Calculations on a 2D slab of GeSb$_{2}$Se$_{4}$ (+2% uniaxial strain in its plane, at right angles to a shortest lattice vector, other dimensions held) with rev-vdW-DF2 yield a strain energy of 1.974 meV per atom and a uniaxial stress as force per unit width (positive for tension) of 1.553 N/m.
With MACE-MPA-0 (machine-learned potential), we obtain for orthorhombic WTiO$_{5}$ [Amm2] (+3% biaxial strain in the (010) plane) a strain energy of 28.64 meV per atom and an avg. in-plane stress (+ = tension) of 10.75 GPa.
Calculations on monoclinic SnCdCu$_{2}$O$_{4}$ [C2/m] (+1.5% biaxial strain in the (001) plane) with DFT (PBE) yield a strain energy of 3.789 meV per atom and an avg. in-plane stress (+ = tension) of 3.049 GPa.
Calculations on trigonal ordered Ge$_{0.625}$Si$_{0.375}$ [P3m1] (-0.8% uniaxial strain along [1-100]) with GFN1-xTB (tight binding) yield a strain energy of 0.505 meV per atom and a uniaxial tensile stress (negative in compression) of -0.849 GPa.
Calculations on orthorhombic TiZrSrBaO$_{6}$ [Pmm2] (+4.5% biaxial strain in the (001) plane) with MACE-MPA-0 (machine-learned potential) yield a strain energy of 46.01 meV per atom and an avg. in-plane stress (+ = tension) of 10.83 GPa.
With DFT (PBE), we obtain for wurtzite zinc selenide [P6$_{3}$mc] (+3% biaxial strain in the (0001) plane) a strain energy of 13.80 meV per atom and an avg. in-plane stress (+ = tension) of 3.222 GPa.
Calculations on rhombohedral perovskite lanthanum gallate (+1.5% biaxial strain in the (0001) plane) with DFT (PBEsol) yield a strain energy of 5.663 meV per atom and an avg. in-plane stress (+ = tension) of 5.345 GPa.
With r2SCAN meta-GGA, we obtain for trigonal ordered Ge$_{0.5}$Si$_{0.5}$O$_{2}$ [P321] (-0.8% biaxial strain in the (0001) plane) a strain energy of 0.760 meV per atom and an avg. in-plane stress (+ = tension) of -0.546 GPa.
With MACE-MPA-0 (machine-learned potential), we obtain for tetragonal Al$_{3}$CuNi$_{2}$ [P4mm] (+1.6% uniaxial strain along [001]) a strain energy of 1.161 meV per atom and a uniaxial tensile stress (negative in compression) of 1.780 GPa.
Calculations on rhombohedral Co$_{7}$Ti$_{4}$Ge$_{3}$Si$_{3}$ [R3m] (-1% biaxial strain in the (0001) plane) with DFT (PBEsol) yield a strain energy of 3.417 meV per atom and an avg. in-plane stress (+ = tension) of -4.416 GPa.
Calculations on chalcopyrite magnesium silicon nitride [I$\bar{4}$2d] (+1% uniaxial strain along [110]) with DFT (PBEsol) yield a strain energy of 0.580 meV per atom and a uniaxial tensile stress (negative in compression) of 1.792 GPa.
Calculations on hexagonal MoNi$_{6}$Si$_{6}$ [P6/mmm] (+2.4% biaxial strain in the (0001) plane) with DFT (PBE) yield a strain energy of 14.60 meV per atom and an avg. in-plane stress (+ = tension) of 7.872 GPa.